Calculated properties

According to RPBE, the Rh vacancy on Si-terminated B20 RhSi(110) (most stable termination, unreconstructed) (remark: not checked against measurements) has an effective formation energy (stoichiometric bulk reference, 300 °C) of 0.65 eV.
According to DFT-LDA, perovskite SrTiO3:Zn (1 Zn_Sr per 4 f.u.) (stress-free, space group Pm, pseudocubic axes a ≤ b ≤ c) (remark: not checked against measurements; omits the quantum motion that keeps real SrTiO3 non-polar; includes local shifts around the defects) has an average a-axis polar displacement of titanium atoms of 0.063 Å, an average polar shift of Ti in the b direction of 0.000 Å and a c component of the average Ti polar displacement of 0.178 Å.
According to PBEsol ΔSCF on r²SCAN geometries, Hf on Si's site next to a vacancy of O in α-quartz SiO2 [P3221] (charge 0, atom: Hf with 3 O at 1.90 to 1.92 Å, part of the defect) (remark: such values missed their lab check, which had only other elements; the frozen core may make Hf's shifts 10 to 20% too large) has a Hf 4f core-level binding energy shift relative to substitutional Hf on the Si site in charge state 0 of 0.09 eV.
According to ωB97M-V without VV10//ωB97X-D3(BJ), gaseous Si(OtBu) (name: (tert-butoxo)silicon) (remark: not checked against measurements) has a rotationally averaged electronic polarisability in the static limit of 13.7 Å³.
According to PBEsol + a Boltzmann size-effect model, L12 Mg3In [Pm-3m] (grain-boundary-free, perfectly rough surfaces (p = 0), orientationally averaged) (remark: not checked against measurements; its bulk resistivity comes from a calculation that missed its lab check) has a thin-film resistivity at 295 K and 5 nm thickness of 14.1 μΩ·cm, a thin-film resistivity at 295 K and 10 nm thickness of 10.2 μΩ·cm, a thin-film resistivity at 295 K and 20 nm thickness of 8.00 μΩ·cm and a thin-film resistivity at 295 K and 50 nm thickness of 6.65 μΩ·cm.
According to transition-state theory on rev-vdW-DF2//r²SCAN+rVV10, the reaction [C6H4N3]* + Ru(EtCp)2 → EtCp* + [C6H4N3]Ru(EtCp)* (Ru(EtCp)2 = bis(ethylcyclopentadienyl)ruthenium) at a full inhibitor layer of benzotriazole (bound by benzotriazole → C6H4N3* + ½ H2; 4.7 per nm²) on clean Cu(111) (1.48 nm² periodic slab, gas held at 10 Pa) (remark: not checked against measurements; a surface atom is drawn up, over an unknown barrier; from a constrained structure, not a true saddle; with estimated vibrations) has a common logarithm of the forward reaction rate coefficient (per second, from the adsorbed state) at 250 °C of -46.5.
According to HISS, O-vacancy defect in amorphous In2O3 (180-atom cell, configuration 3) (remark: a learned potential made the glass; not checked against measurements) has a macroscopic migration barrier, highest saddle on the easiest long-range path minus deepest-site energy, q = +2 of 1.39 eV.
At the HSE06-D3//r²SCAN+rVV10 level, O3 adsorbed on bare InP(110) (coverage 0.68 per nm², intact) (remark: the same calculation in r2SCAN+rVV10 missed its lab check; at best metastable, as a reacted form is lower in r2SCAN+rVV10) shows an adsorption energy (negative if bound) of -1.28 eV.
According to binary-encounter-Bethe (BEB) theory on Hartree-Fock orbitals with an ωB97M-V threshold, gaseous P(tBu) (name: (tert-butyl)phosphorus) (remark: not checked against measurements) has a total electron impact ionisation cross-section at 70 eV of 14.4 Å², a total electron impact ionisation cross-section at 100 eV of 13.8 Å², a total electron impact ionisation cross-section at 200 eV of 10.7 Å², a total electron impact ionisation cross-section at 500 eV of 6.12 Å² and a total electron impact ionisation cross-section at 1000 eV of 3.68 Å².
At the optB88-vdW//rev-vdW-DF2 level, the surface reaction CHCHCH(O)CHCCC* + O* ⟶ CCHCH(O)CHCCC* + OH* on the Ru(10-11) slab (remark: the same calculation in rev-vdW-DF2 missed its lab check; a much lower path may exist) shows an activation barrier from reactants adsorbed at infinite separation of 1.54 eV.
According to DFT (r2SCAN), O_i diffusion in cubic iridium (Ir) [Fm-3m] (highest saddle point along the three-dimensional migration path, O with 6 Ir in its first coordination shell) (remark: rough, from a coarse k-mesh) has a defect relaxation volume of 12.8 Å³.
According to optB88-vdW//r²SCAN+rVV10, the reaction NMe3 → C3H9N* (in which the surface's N-Si bond parts; NMe3 = trimethylamine) on a-Si3N4 with 4.3 NH2/nm² and 4.3 NH/nm² (supercell area of 1.16 nm²) (remark: r2SCAN+rVV10 missed its lab check on barriers; its edge-sharing tetrahedra may be unusually reactive; one patch of a glass that a learned potential made; the slab has a lower form) has an energy barrier with respect to the adsorbed state of 1.24 eV and a ΔE‡ relative to the separated reactants of 0.59 eV.